Computed values

Crystal  Symmetry  System  Functional  Result
tetragonal Sr2CrTaO6  No. 127  ferromagnetic (100) planes stacked antiferromagnetically  PBEsol+SOC  highest spin magnetic moment among all atomic sites 2.507 μ_B; largest orbital moment magnitude on any atom 0.027 μ_B
triclinic C30H15IN9  No. 1  -  PBEsol+D3(BJ)  highest spin magnetic moment among all atomic sites 0.034 μ_B